Simulation summary

## gaseous BH3(CO), name: carbonyltrihydridoboron
PBE0-D3(BJ)//ωB97X-D3(BJ) results
remark: not checked against measurements
vertical ionization energy: 12.15 eV
first adiabatic ionization energy (cation relaxes to a rearranged structure): 10.47 eV
adiabatic electron affinity (EA_a): 0.18 eV
VDE of the anion: 1.43 eV

## gaseous MnBr(CO)3, name: bromotricarbonylmanganese
B2GP-PLYP-D3(BJ)//ωB97X-D3(BJ) results
remark: not checked against measurements; the double hybrid and the other functionals disagree
vertical ionization energy: 9.88 eV

## gaseous GeH3(iPr), name: isopropylgermane
B2GP-PLYP-D3(BJ)//ωB97X-D3(BJ) results
remark: not checked against measurements
vertical ionization energy: 10.04 eV
adiabatic IE: 8.97 eV

## gaseous Te(SiH3)2, name: bis(silyl)tellurium
PBE0-D3(BJ)//ωB97X-D3(BJ) results
remark: not checked against measurements
vertical ionization energy: 8.44 eV
adiabatic IE: 8.17 eV
adiabatic electron affinity (EA_a): 0.36 eV
VDE of the anion: 1.78 eV

## gaseous RuF2(CO), name: carbonyldifluororuthenium
PBE0-D3(BJ)//ωB97X-D3(BJ) results
remark: not checked against measurements
vertical ionization energy: 9.86 eV
adiabatic IE: 9.35 eV
VEA: 2.45 eV
adiabatic electron affinity (EA_a): 2.66 eV
VDE of the anion: 2.88 eV

## gaseous InCl2(NMe2), name: dichloro(dimethylamido)indium
PBE0-D3(BJ)//ωB97X-D3(BJ) results
remark: not checked against measurements
vertical ionization energy: 8.38 eV
adiabatic IE: 7.87 eV
VEA: 0.49 eV
adiabatic electron affinity (EA_a): 1.84 eV
VDE of the anion: 2.63 eV

## gaseous GaCl2(NC4H8), name: dichloro(pyrrolidino)gallium
r²SCAN-D4//ωB97X-D3(BJ) results
remark: this method's mean absolute error is over its lab check's limit
vertical ionization energy: 8.43 eV

## gaseous AlMe2Br, name: bromodimethylaluminium
PBE0-D3(BJ)//ωB97X-D3(BJ) results
vertical ionization energy: 9.64 eV
adiabatic IE: 9.27 eV